Computed values

[r2SCAN+D3(BJ)] WSeTe in P63mc, ultrathin sheet, 2L: energy of cleavage = 0.52 J/m²
[optB88-vdW] niobium diselenide (NbSe2) in R-3m, ultrathin sheet, 3L: energy of cleavage = 0.43 J/m²
[PBE+D3(BJ)] ZnSiCS in R3m, ultrathin sheet, 1L nanosheet: energy of cleavage = 0.51 J/m²
[PBE+D3(BJ)] Ta2PdS6 in C2/m, ultrathin sheet, 2L: energy of cleavage = 0.55 J/m²